DFT results

According to r²SCAN+U, monoclinic RbTl2CeCl6 (No. 14) has a site-projected magnetic moment of Ce of 0.99 μ_B.

At the r²SCAN level, orthorhombic PrAu2In4 (No. 62) shows an electronic density of states at the Fermi level N(E_F) of 0.28 per eV per atom.

At the r²SCAN level, ZrTi2Ni9 (R3m) shows an enthalpy of formation of -0.44 eV/atom.

According to r²SCAN, Ba12SrCa3Ru8O36 (P-3m1) has a NN Ru–O separation of 1.87 Å, a NN Ca–O separation of 2.24 Å, a NN Sr–O separation of 2.39 Å and a NN Ba–O separation of 2.78 Å.

According to r²SCAN, orthorhombic Hf7Sb2As2 (No. 44) has a bare intraband plasma frequency ħω_p of 2.89 eV, a smallest principal value of unscreened ħω_p of 2.35 eV, a lowest plasmon frequency of 18.48 eV, a percentage of solar radiation absorbed by an opaque slab of 48 %, a visible light transmittance of a 10 nm film of 27 % and a spectral width of the hyperbolic regime of 0.00 eV.

At the r²SCAN level, orthorhombic SmPd2Ga (No. 62) shows a mean Bader basin volume V_Bader of Sm of 18.3 Å3, a mean Bader basin volume V_Bader of Pd of 20.9 Å3 and a mean Bader basin volume V_Bader of Ga of 14.7 Å3.

According to r²SCAN, monoclinic Cs3Rb2IrO6 (No. 12) has a T_Curie of 56 K, a mean-field transition temperature T_MF of 79 K, a T_CW of 79 K and a magnon bandwidth of 42 meV.

According to r²SCAN, monoclinic CuTa2(P2O7)3 (No. 14) has a m_e*[010] of 7.1 m₀ and a m_e* at 9° from the (100) plane normal of 27 m₀.